Calculated properties

| Crystal | Symmetry | Theory | Result |
|---|---|---|---|
| Cs2PaI4Br2 | C2/m | r2SCAN+rVV10 | average atomic basin volume of cesium from Bader analysis 40.6 Å3; average atomic basin volume of protactinium from Bader analysis 21.6 Å3; average atomic basin volume of iodine from Bader analysis 51.1 Å3; average atomic basin volume of bromine from Bader analysis 40.8 Å3 |
| cubic MgZn4Bi | F-43m, cubic | r2SCAN | average atomic basin volume of magnesium from Bader analysis 7.3 Å3; average atomic basin volume of zinc from Bader analysis 18.3 Å3; average atomic basin volume of bismuth from Bader analysis 29.3 Å3 |
| AcRh2Al5 | Immm | r2SCAN | average atomic basin volume of actinium from Bader analysis 25.4 Å3; average atomic basin volume of rhodium from Bader analysis 34.7 Å3; average atomic basin volume of aluminum from Bader analysis 11.2 Å3 |
| monoclinic Nb5Se2S2 | C2/m, monoclinic | r2SCAN | average atomic basin volume of niobium from Bader analysis 14.8 Å3; average atomic basin volume of selenium from Bader analysis 24.0 Å3; average atomic basin volume of sulfur from Bader analysis 20.3 Å3 |
| tetragonal Sc2SbTe | P4/mmm, tetragonal | r2SCAN+rVV10 | average atomic basin volume of scandium from Bader analysis 12.3 Å3; average atomic basin volume of antimony from Bader analysis 38.5 Å3; average atomic basin volume of tellurium from Bader analysis 37.2 Å3 |
| ZrTa2Ga4 | I4/mmm | r2SCAN | average atomic basin volume of zirconium from Bader analysis 15.8 Å3; average atomic basin volume of tantalum from Bader analysis 16.5 Å3; average atomic basin volume of gallium from Bader analysis 17.4 Å3 |
| tetragonal SrIrPdAl2 | P4/nmm, tetragonal | r2SCAN | average atomic basin volume of strontium from Bader analysis 17.6 Å3; average atomic basin volume of iridium from Bader analysis 36.8 Å3; average atomic basin volume of palladium from Bader analysis 26.0 Å3; average atomic basin volume of aluminum from Bader analysis 8.3 Å3 |
| CaMo5O8 | P21/c | r2SCAN+U | average atomic basin volume of calcium from Bader analysis 13.7 Å3; average atomic basin volume of molybdenum from Bader analysis 12.5 Å3; average atomic basin volume of oxygen from Bader analysis 12.6 Å3 |
| V3Mn2Al | P4mm | r2SCAN | average atomic basin volume of vanadium from Bader analysis 12.4 Å3; average atomic basin volume of manganese from Bader analysis 15.3 Å3; average atomic basin volume of aluminum from Bader analysis 13.4 Å3 |
| Pd2Cu3Zn4 | C2/m | r2SCAN | average atomic basin volume of palladium from Bader analysis 16.8 Å3; average atomic basin volume of copper from Bader analysis 12.3 Å3; average atomic basin volume of zinc from Bader analysis 11.8 Å3 |
| monoclinic Ag2HgSnF8 | P2/m, monoclinic | r2SCAN | average atomic basin volume of silver from Bader analysis 20.2 Å3; average atomic basin volume of mercury from Bader analysis 21.9 Å3; average atomic basin volume of tin from Bader analysis 9.4 Å3; average atomic basin volume of fluorine from Bader analysis 15.2 Å3 |
| monoclinic CoAu2InO6 | C2/c, monoclinic | r2SCAN+U | average atomic basin volume of cobalt from Bader analysis 7.8 Å3; average atomic basin volume of gold from Bader analysis 15.4 Å3; average atomic basin volume of indium from Bader analysis 12.0 Å3; average atomic basin volume of oxygen from Bader analysis 10.6 Å3 |
| orthorhombic TaMo | Cmmm, orthorhombic | r2SCAN | average atomic basin volume of tantalum from Bader analysis 16.1 Å3; average atomic basin volume of molybdenum from Bader analysis 17.3 Å3 |
| Sc6BiSb5 | C2/m | r2SCAN+rVV10 | average atomic basin volume of scandium from Bader analysis 12.3 Å3; average atomic basin volume of bismuth from Bader analysis 39.2 Å3; average atomic basin volume of antimony from Bader analysis 38.4 Å3 |
| YMg2Pd4Zn | R-3m | r2SCAN | average atomic basin volume of yttrium from Bader analysis 14.4 Å3; average atomic basin volume of magnesium from Bader analysis 5.8 Å3; average atomic basin volume of palladium from Bader analysis 24.0 Å3; average atomic basin volume of zinc from Bader analysis 13.1 Å3 |
| monoclinic Ca2MnSbO6 | P21/m, monoclinic | r2SCAN+U | average atomic basin volume of calcium from Bader analysis 11.4 Å3; average atomic basin volume of manganese from Bader analysis 8.1 Å3; average atomic basin volume of antimony from Bader analysis 8.7 Å3; average atomic basin volume of oxygen from Bader analysis 13.0 Å3 |